Computed values

amorphous Al2O3 film surface with an areal OH density of 7.2/nm², full inhibitor layer of octylphosphonic acid (bound by OctPO3H2 → OctPO3H2*), supercell area 1.11 nm², surface density 4.5 molecules per nm² by rev-vdW-DF2//r²SCAN+rVV10 (remark: r2SCAN+rVV10 missed its lab check on layers' densities and losses; one patch of a glass that a learned potential made; some protons have moved; the slab has a lower form) => mean reaction energy, ΔE_rxn, per molecule -2.10 eV, reaction energy for returning the most weakly bound molecule to the layer -1.81 eV
amorphous HfO2 film surface with an areal OH density of 6.7/nm², full inhibitor layer of iodoethane (bound by EtI → C2H5* + I*), supercell area 1.19 nm², surface density 1.7 molecules per nm² by optB88-vdW//r²SCAN+rVV10 (remark: r2SCAN+rVV10 missed its lab check on layers' densities and losses; one patch of a glass that a learned potential made) => mean reaction energy, ΔE_rxn, per molecule -1.22 eV, reaction energy for returning the most weakly bound molecule to the layer -1.18 eV
bare Mo(110) slab, full inhibitor layer of benzoic acid (bound by PhCOOH → C7H5O2* + ½ H2), supercell area 1.54 nm², surface density 2.0 molecules per nm² by rev-vdW-DF2//r²SCAN+rVV10 (remark: r2SCAN+rVV10 missed its lab check on layers' densities and losses) => mean reaction energy, ΔE_rxn, per molecule -4.29 eV, reaction energy for returning the most weakly bound molecule to the layer -4.76 eV
bare Cu(111) slab, full inhibitor layer of bis(dimethylamino)dimethylsilane (bound by SiMe2(NMe2)2 → SiC6H17N2* + ½ H2), supercell area 1.48 nm², surface density 2.0 molecules per nm² by RPBE//r²SCAN+rVV10 (remark: r2SCAN+rVV10 missed its lab check on layers' densities and losses; the full layer is unfavourable at 200 °C and 100 Pa; this layer may not form) => mean reaction energy, ΔE_rxn, per molecule 2.24 eV, reaction energy for returning the most weakly bound molecule to the layer 1.97 eV
bare Ru(0001) slab, full inhibitor layer of hexamethyldisilazane (bound by SiMe3(NHSiMe3) → Si2C6H18N* + ½ H2), supercell area 1.57 nm², surface density 1.9 molecules per nm² by r²SCAN+rVV10 (remark: this method missed its lab check on layers' densities and losses) => mean reaction energy, ΔE_rxn, per molecule -1.29 eV, reaction energy for returning the most weakly bound molecule to the layer -1.21 eV
amorphous SiO2 film surface with an areal OH density of 4.1/nm², full inhibitor layer of pyrrole (bound by pyrrole + OH* → C4H4N* + H2O), supercell area 1.45 nm², surface density 2.8 molecules per nm² by ωB97M-V//r²SCAN+rVV10 (remark: r2SCAN+rVV10 missed its lab check on layers' densities and losses; one patch of a glass that a learned potential made; the full layer is unfavourable at 200 °C and 100 Pa; the slab has a lower form; this layer may not form) => mean reaction energy, ΔE_rxn, per molecule 0.45 eV, reaction energy for returning the most weakly bound molecule to the layer 0.68 eV
a-Si3N4 surface bearing 4.3 NH2 groups and 4.3 NH groups per nm², full inhibitor layer of butanoic acid (bound by nPrCOOH + NH2* → C4H7O2* + NH3), supercell area 1.16 nm², surface density 4.3 molecules per nm² by rev-vdW-DF2//r²SCAN+rVV10 (remark: r2SCAN+rVV10 missed its lab check on layers' densities and losses; one patch of a glass that a learned potential made; the slab has a lower form) => mean reaction energy, ΔE_rxn, per molecule -0.60 eV, reaction energy for returning the most weakly bound molecule to the layer -0.49 eV
bare Ir(111) slab, full inhibitor layer of aniline (bound by aniline → aniline*), supercell area 1.59 nm², surface density 1.3 molecules per nm² by optB88-vdW//r²SCAN+rVV10 (remark: r2SCAN+rVV10 missed its lab check on layers' densities and losses; one more molecule would fit) => mean reaction energy, ΔE_rxn, per molecule -1.96 eV, reaction energy for returning the most weakly bound molecule to the layer -1.71 eV
bare W(110) slab, full inhibitor layer of isopropanol (bound by iPrOH → C3H7O* + ½ H2), supercell area 1.48 nm², surface density 4.0 molecules per nm² by optB88-vdW//r²SCAN+rVV10 (remark: r2SCAN+rVV10 missed its lab check on layers' densities and losses) => mean reaction energy, ΔE_rxn, per molecule -1.69 eV, reaction energy for returning the most weakly bound molecule to the layer -1.23 eV
bare Pt(111) slab, full inhibitor layer of acetylacetone (enol) (bound by Hacac → C5H7O2* + ½ H2), supercell area 1.67 nm², surface density 2.4 molecules per nm² by optB88-vdW//r²SCAN+rVV10 (remark: r2SCAN+rVV10 missed its lab check on layers' densities and losses; the first product reacted further) => mean reaction energy, ΔE_rxn, per molecule -0.99 eV, reaction energy for returning the most weakly bound molecule to the layer -0.80 eV
amorphous Ta2O5 film surface with an areal OH density of 4.7/nm², full inhibitor layer of (dimethylamino)trimethylsilane (bound by SiMe3(NMe2) + H* → SiC3H9* + C2H7N), supercell area 1.27 nm², surface density 3.9 molecules per nm² by r²SCAN+rVV10 (remark: this method missed its lab check on layers' densities and losses; one patch of a glass that a learned potential made; the slab has a lower form) => mean reaction energy, ΔE_rxn, per molecule -1.03 eV, reaction energy for returning the most weakly bound molecule to the layer -0.77 eV
OH-terminated a-MoO3 (4.1 OH/nm²) as a model for molybdenum native oxide, full inhibitor layer of 3-hexyne (bound by hexyne + H* → C6H11*), supercell area 1.46 nm², surface density 2.7 molecules per nm² by HSE06-D3(BJ)//r²SCAN+rVV10 (remark: r2SCAN+rVV10 missed its lab check on layers' densities and losses; one patch of a glass that a learned potential made) => mean reaction energy, ΔE_rxn, per molecule -1.73 eV, reaction energy for returning the most weakly bound molecule to the layer -1.56 eV
bare TiN(100), full inhibitor layer of trimethoxy(phenyl)silane (bound by SiPh(OMe)3 → SiC8H11O2* + CH3O*), 1.78 nm² cell, 1.1 molecules per nm² by RPBE//r²SCAN+rVV10 (remark: r2SCAN+rVV10 missed its lab check on layers' densities and losses; the full layer's count is a toss-up) => mean reaction energy, ΔE_rxn, per molecule 0.74 eV, reaction energy for returning the most weakly bound molecule to the layer 0.64 eV
Cu2O(100) slab with 5.6 bridge-bonded OH per nm² (native Cu oxide model), full inhibitor layer of acetylacetone (enol) (bound by Hacac + OH* → C5H7O2* + H2O), supercell area 1.43 nm², surface density 2.8 molecules per nm² by optB88-vdW//r²SCAN+rVV10 (remark: r2SCAN+rVV10 missed its lab check on layers' densities and losses) => mean reaction energy, ΔE_rxn, per molecule -0.40 eV, reaction energy for returning the most weakly bound molecule to the layer -0.53 eV
disordered RuO2 layer on Ru(0001), with 3.8 OH per nm² (a model of ruthenium's native oxide), full inhibitor layer of acetylacetone (enol) (bound by Hacac + OH* → C5H7O2* + H2O), supercell area 1.57 nm², surface density 2.5 molecules per nm² by RPBE//r²SCAN+rVV10 (remark: r2SCAN+rVV10 missed its lab check on layers' densities and losses; its electronic state is in doubt; one patch of a glass that a learned potential made; sensitive to the site) => mean reaction energy, ΔE_rxn, per molecule 0.54 eV, reaction energy for returning the most weakly bound molecule to the layer 0.93 eV
amorphous WO3 with 4.1 OH per nm² (a model of tungsten's native oxide), full inhibitor layer of butylphosphonic acid (bound by BuPO3H2 + OH* → PC4H10O3* + H2O), 1.46 nm² cell, 1.4 molecules per nm² by optB88-vdW//r²SCAN+rVV10 (remark: r2SCAN+rVV10 missed its lab check on layers' densities and losses; one more molecule would fit; one patch of a glass that a learned potential made) => mean reaction energy, ΔE_rxn, per molecule -1.28 eV, reaction energy for returning the most weakly bound molecule to the layer -1.24 eV
pristine C54-TiSi2(001), full inhibitor layer of ethanol (bound by EtOH → C2H5O* + H*), supercell area 1.57 nm², surface density 5.1 molecules per nm² by optB88-vdW//r²SCAN+rVV10 (remark: r2SCAN+rVV10 missed its lab check on layers' densities and losses; the slab has a lower form) => mean reaction energy, ΔE_rxn, per molecule -1.89 eV, reaction energy for returning the most weakly bound molecule to the layer -1.16 eV
hydroxylated monoclinic ZrO2(-111) with 4.5 bridging OH nm⁻², full inhibitor layer of 3-hexyne (bound by hexyne + H* → C6H11*), supercell area 1.33 nm², surface density 3.0 molecules per nm² by optB88-vdW//r²SCAN+rVV10 (remark: r2SCAN+rVV10 missed its lab check on layers' densities and losses; sensitive to the site; this layer may not form) => mean reaction energy, ΔE_rxn, per molecule -1.95 eV, reaction energy for returning the most weakly bound molecule to the layer -2.03 eV
(2×1)-reconstructed Si(100) with each dimer capped by one OH and one H (OH groups all on the same side of the row), full inhibitor layer of butanethiol (bound by BuSH + OH* → C4H9S* + H2O), supercell area 1.18 nm², surface density 3.4 molecules per nm² by r²SCAN+rVV10 (remark: this method missed its lab check on layers' densities and losses; this layer may not form) => mean reaction energy, ΔE_rxn, per molecule -0.15 eV, reaction energy for returning the most weakly bound molecule to the layer -0.10 eV